Computed values

At the HSE06 hybrid DFT level, scandium selenide (Sc<sub>2</sub>Se<sub>3</sub>) in #2 shows a theoretical band gap of 1.65 eV. Experimentally, Sc2Se3 (Fddd) has a band gap of 2.13 eV. According to HSE06 hybrid DFT, Cs<sub>2</sub>TcCl<sub>4</sub>F<sub>2</sub> in #12 has a theoretical band gap of 3.31 eV. According to HSE06 hybrid DFT, RbRuH<sub>2</sub>Cl<sub>8</sub> in #2 has a theoretical band gap of 1.94 eV. At the HSE06 hybrid DFT level, Ag<sub>2</sub>SnSiTe<sub>4</sub> in #42 shows a theoretical band gap of 0.73 eV. At the r2SCAN meta-GGA level, CoPt12In3 in P4/mmm shows a theoretical band gap of 0.00 eV. At the r²SCAN+rVV10 level, Tl2Tm2PaSe6 in C2/m (remark: 4f levels left out) shows a theoretical band gap of 0.75 eV. At the r2SCAN meta-GGA level, intermetallic Ca<sub>2</sub>Ga<sub>5</sub>Sn in #63 shows a theoretical band gap of 0.00 eV. At the r2SCAN meta-GGA level, scandium palladium antimonide (ScPd<sub>2</sub>Sb) in #139 shows a theoretical band gap of 0.00 eV.